Simulation summary

InTl (space group No. 166) | PET-MAD-S 1.6 (machine-learned potential) | cell volume per atom: 28 Å³/atom
O2Zr (space group No. 62), N_{O} center (3-fold site), 12.5% N | HSE06@PBE | computed largest spacing between adjacent energy levels near the Fermi level: 2.950 eV | computed energy of the lowest unoccupied state relative to the highest occupied state: 1.775 eV | total spin moment per cell: 1 μ_B | max. atomic spin moment ms: 0.263 μ_B [measured: O2Zr (phase not stated): band gap = 5.8 eV (gate oxide)]
AlGa2InSb4 (space group No. 25) | MACE-MPA-0 (machine-learned potential) | incompressibility: 47 GPa
S2TlY (11-20) surface (space group No. 166), 7.9 Å film | r2SCAN | avg. NN distance rNN: 2.741 Å | slab thickness d between the centres of the outermost atoms: 6.072 Å | closest atom–atom distance: 2.588 Å